Relaxed structures from a DFT study of the reaction O-AlMe(OiPr)* + O → O-AlMe(OCMe2)* + OH (hydrogen abstraction by a radical; following O-H* + AlMe2(OiPr) → O-AlMe(OiPr)* + CH4; the grafted Al is bonded to one O and one OH of the surface) on hydroxylated α-Al2O3(0001), with 15.3 bridging OH per nm²

They can include metastable forms, forms that only their symmetry keeps from distorting, and reference structures, such as a clean host or a free molecule. Many lattices were held, and may come from another functional. Learned potentials proposed many of the starting structures, and made any amorphous part.

A slab (50 Al, 4 C, 29 H and 85 O atoms, net moment 1 μB), relaxed in r2SCAN+rVV10 with the first 35 atoms held:
168
Lattice="12.5758 0 0 -6.2879 10.891 0 0 0 25" pbc="T T F"
Al 0.001 0 6
Al 8.085 1.556 6
Al 3.594 3.112 6
Al -0.897 4.668 6
Al 7.187 6.224 6
Al 2.696 7.78 6
Al -1.796 9.335 6
O 11.002 0.59 6.137
O 1.299 1.069 6.137
O 3.871 1.453 6.137
O 6.511 2.146 6.137
O 9.383 2.625 6.137
O -0.621 3.009 6.137
O 2.019 3.702 6.137
O 4.892 4.181 6.137
O 7.464 4.565 6.137
O -2.472 5.258 6.137
O 0.401 5.737 6.137
O 2.972 6.121 6.137
O 5.612 6.814 6.137
O -4.091 7.293 6.137
O -1.519 7.677 6.137
O 1.121 8.369 6.137
O 3.994 8.848 6.137
O 6.565 9.233 6.137
O -3.37 9.925 6.137
O -0.498 10.404 6.137
O 2.074 10.788 6.137
Al 5.39 1.038 7.002
Al 0.899 2.594 7.002
Al 8.984 4.149 7.002
Al 4.492 5.705 7.002
Al 0.001 7.261 7.002
Al -4.49 8.817 7.002
Al 3.594 10.373 7.002
Al 2.696 0.517 7.278
Al 10.78 2.075 7.278
Al 6.291 3.631 7.279
Al 1.795 5.187 7.276
Al -2.694 6.742 7.279
Al 5.392 8.298 7.28
Al 0.898 9.856 7.279
O 4.279 0.068 8.281
O 6.789 0.561 8.279
O 9.601 0.932 8.278
O -0.214 1.616 8.278
O 2.298 2.11 8.27
O 5.11 2.489 8.278
O 7.869 3.179 8.281
O 10.381 3.668 8.274
O 0.614 4.04 8.272
O 3.376 4.734 8.283
O 5.887 5.226 8.278
O 8.7 5.599 8.278
O -1.118 6.293 8.271
O 1.4 6.788 8.273
O 4.205 7.153 8.281
O 6.971 7.844 8.279
O -3.094 8.339 8.275
O -0.282 8.714 8.28
O 2.478 9.404 8.283
O 4.991 9.892 8.277
O -4.772 10.264 8.275
Al 3.598 3.101 9.143
Al -0.905 4.668 9.149
Al 2.692 7.784 9.148
Al 8.089 1.558 9.153
Al 7.19 6.221 9.153
Al -1.799 9.337 9.153
Al -6.282 10.881 9.151
Al 5.394 1.037 9.613
Al 0.889 2.574 9.596
Al 8.984 4.154 9.615
Al 4.491 5.708 9.604
Al -0.015 7.276 9.6
Al -4.485 8.813 9.611
Al 3.596 10.377 9.609
O 2.207 3.571 10.436
O 0.212 5.639 10.414
O 8.366 0.128 10.459
O 11.193 0.477 10.466
O 1.121 0.955 10.459
O 3.874 1.68 10.464
O 6.695 2.038 10.471
O 9.201 2.522 10.467
O -0.612 3.228 10.456
O 4.693 4.082 10.472
O 7.457 4.789 10.462
O -2.279 5.138 10.465
O 2.953 6.347 10.466
O 5.795 6.703 10.461
O 8.301 7.182 10.466
O -1.527 7.906 10.456
O 1.305 8.252 10.483
O 3.812 8.738 10.46
O 6.569 9.455 10.457
O -3.178 9.813 10.463
O -0.674 10.297 10.469
Al 1.757 5.148 11.256
Al 2.709 0.513 11.39
Al 10.79 2.074 11.391
Al 6.286 3.633 11.397
Al -2.69 6.726 11.403
Al 5.404 8.301 11.386
Al 0.914 9.867 11.387
Al -0.01 0.021 11.719
Al 8.071 1.588 11.723
Al 3.563 3.145 11.715
Al -0.874 4.662 11.733
Al 7.159 6.243 11.72
Al 2.705 7.806 11.723
Al -1.801 9.335 11.719
O -1.323 6.201 12.527
O 6.944 0.449 12.606
O 9.609 1.103 12.569
O -0.404 1.542 12.62
O 2.442 2.016 12.594
O 5.091 2.685 12.579
O 7.655 3.103 12.628
O -2.004 3.533 12.624
O 0.669 4.351 12.598
O 3.114 4.73 12.574
O 6.019 5.12 12.598
H 3.874 5.346 12.61
O 8.681 5.761 12.58
O 4.227 7.311 12.557
O 6.765 7.769 12.62
O -2.946 8.223 12.604
H 7.524 8.379 12.639
O -0.244 8.867 12.583
O 2.289 9.331 12.61
O 5.145 9.779 12.596
H 3.04 9.951 12.644
O -4.757 10.437 12.561
O -2.207 10.864 12.623
H 4.831 0.592 12.653
H 0.351 2.158 12.658
H 8.394 3.736 12.664
O 1.569 6.727 12.733
H 0.708 7.209 12.723
H 7.336 0.176 13.441
H -1.564 3.239 13.429
H 5.512 9.501 13.439
H 9.771 1.385 13.471
H 2.783 1.766 13.457
H 5.266 2.916 13.492
H 6.377 4.86 13.452
H 8.829 6.021 13.491
H -1.042 6.298 13.462
H 4.372 7.528 13.479
H -2.615 7.996 13.477
H -0.129 9.177 13.485
H -4.587 10.662 13.476
Al 1.404 5.258 13.93
O 0.002 6.079 14.759
H -2.341 4.879 14.978
H 3.11 3.729 15.12
C 2.535 4.617 15.404
H -2.618 6.501 15.647
H 3.277 5.378 15.688
C -2.087 5.536 15.816
C -0.615 5.746 15.923
H 1.973 4.376 16.311
H -2.503 5.113 16.734
H 1.024 6.292 17.186
C -0.065 6.367 17.16
H -0.317 7.444 17.207
H -0.472 5.9 18.061
